Simulation summary

[r²SCAN with semicore states] non-crystalline Ga-Zn oxide of metal composition Ga:Zn = 5:1, O atom (bonded to 3 Ga at 1.84 to 2.07 Å), sample 7, generated by quenching, no defect introduced (remark: such values missed their lab check; a learned potential made the glass): quadrupole coupling C_Q of ¹⁷O = 5.17 MHz
[LAK on r²SCAN geometries] non-crystalline Ga-Zn oxide of metal composition Ga:Zn = 2:1, O atom (bonded to 2 Ga and 1 Zn; 3.92 Å from the defect) at an O vacancy (charge +2; the missing O was bonded to 2 Ga and 2 Zn; nearest metals Ga at 2.2 Å, Zn at 2.4 Å, Ga at 2.4 Å, Zn at 2.7 Å and Zn at 2.8 Å) (remark: such values missed their lab check; a learned potential made the glass): quadrupole coupling C_Q of ¹⁷O = -2.29 MHz
[LAK on r²SCAN geometries] non-crystalline In-Ga oxide of metal composition In:Ga = 1:5, O atom (bonded to 1 In and 2 Ga at 1.88 to 2.08 Å), sample 4, generated by quenching, no defect introduced (remark: such values missed their lab check; a learned potential made the glass): quadrupole coupling C_Q of ¹⁷O = 3.70 MHz
[LAK on r²SCAN geometries] non-crystalline In-Ga oxide of metal composition In:Ga = 1:2, O atom (bonded to 2 In and 1 Ga at 1.89 to 2.19 Å), sample 5, generated by quenching, no defect introduced (remark: such values missed their lab check; a learned potential made the glass): quadrupole coupling C_Q of ¹⁷O = 3.52 MHz
[HSE06 on r²SCAN geometries] amorphous indium gallium zinc oxide with an atomic ratio of In:Ga:Zn = 1:4:1, O atom (bonded to 1 In, 1 Ga and 2 Zn; to 1 In, 1 Ga and 1 Zn without the defect; 3.82 Å from the defect) at interstitial H (charge -1; as a hydroxyl; nearest metals Ga at 2.4 Å, In at 2.7 Å, Ga at 3.0 Å, Ga at 3.3 Å and Ga at 3.4 Å) (remark: such values missed their lab check; a learned potential made the glass; metals trap two of the electrons, and in HSE06 such forms are almost never as stable as charge +1; includes a lasting rearrangement of the glass; the sign means little, as η is near 1): quadrupole coupling C_Q of ¹⁷O = -1.60 MHz
[r²SCAN] non-crystalline Ga-Zn oxide of metal composition Ga:Zn = 1:1, O atom (bonded to 2 Ga and 1 Zn; 3.21 Å from the defect) at an O vacancy holding one H (charge +1; as H on metal; the missing O was bonded to 2 Ga and 1 Zn; nearest metals Zn at 1.9 Å, Ga at 2.0 Å, Ga at 3.1 Å, Zn at 3.3 Å and Zn at 3.5 Å) (remark: such values missed their lab check; a learned potential made the glass): quadrupole coupling C_Q of ¹⁷O = 5.70 MHz, field-gradient asymmetry η = 0.46
[LAK on r²SCAN geometries] non-crystalline In-Ga oxide of metal composition In:Ga = 2:1, O atom (bonded to 1 In and 2 Ga; 3.85 Å from the defect) at an O vacancy holding two H (charge 0; as two H on metals; the missing O was bonded to 4 In; nearest metals In at 2.2 Å, In at 2.2 Å, In at 2.3 Å, In at 2.4 Å and Ga at 3.7 Å) (remark: such values missed their lab check; a learned potential made the glass): quadrupole coupling C_Q of ¹⁷O = 4.22 MHz
[LAK on r²SCAN geometries] amorphous indium gallium zinc oxide with an atomic ratio of In:Ga:Zn = 3:2:1, O atom (bonded to 2 In, 1 Ga and 1 Zn at 1.99 to 2.24 Å), sample 4, generated by quenching, no defect introduced (remark: such values missed their lab check; a learned potential made the glass): quadrupole coupling C_Q of ¹⁷O = 2.19 MHz
[LAK on r²SCAN geometries] non-crystalline In-Ga oxide of metal composition In:Ga = 1:1, O atom (bonded to 2 In and 1 Ga; 3.73 Å from the defect) at an O vacancy with one H 3.2 Å away (charge -1; as H on metal; the missing O was bonded to 3 In and 1 Ga; the metals nearest to the vacant site are Ga at 1.7 Å, In at 1.8 Å, In at 2.5 Å, Ga at 3.6 Å and Ga at 3.7 Å) (remark: such values missed their lab check; a learned potential made the glass; metals trap two of the electrons, and in HSE06 such forms are almost never as stable as charge +1): quadrupole coupling C_Q of ¹⁷O = 3.62 MHz